Calculated properties

At the RPBE//rev-vdW-DF2 level, the reaction Ru(CH2CHCH2)2(cod)* → Ru(CH2CHCH2)2* + cod* on Ru(0001) precovered with 10.1 H per nm² (1.59 nm² cell, cod: 1,5-cyclooctadiene) (remark: the search may have missed a lower arrangement of the layer; DFT didn't follow the whole path; the clean surface's value is doubtful; it binds differently on the clean surface) shows a transition-state energy relative to that on the clean surface, both referenced to the gas phase of 0.32 eV.

According to optB88-vdW//rev-vdW-DF2, the reaction CH3OH* → CH3* + OH* on Rh(211) precovered with 1.7 (EtCp) per nm² (1.78 nm² cell) (remark: the same calculation in rev-vdW-DF2 missed its lab check on clean surfaces' barriers; a lower path, on which other bonds change too, may exist; the clean surface's cell may differ in width) has a transition-state energy relative to that on the clean surface, both referenced to the gas phase of 0.19 eV.

At the r2SCAN+rVV10//rev-vdW-DF2 level, the reaction Ir(EtCp)(CO)2* → Ir(EtCp)(CO)* + CO* on Ir(111) precovered with 1.9 (EtCp) per nm² (slab cell with a surface area of 1.61 nm²) (remark: the same calculation in rev-vdW-DF2 missed its lab check on clean surfaces' barriers; it binds differently on the clean surface) shows a transition-state energy relative to that on the clean surface, both referenced to the gas phase of 0.85 eV.

At the optB88-vdW//rev-vdW-DF2 level, the dissociation of adsorbed CH₃CH₂I into adsorbed CH₂CH₂I and H on PF₃-precovered Mo(110) (3.6 PF₃ per nm²) (slab cell with a surface area of 1.12 nm²) (remark: the same calculation in rev-vdW-DF2 missed its lab check on clean surfaces' barriers; the clean surface's value is doubtful; the saddle is mainly another motion than the bond's breaking; further bonds break past the saddle) shows a transition-state energy relative to that on the clean surface, both referenced to the gas phase of -0.21 eV.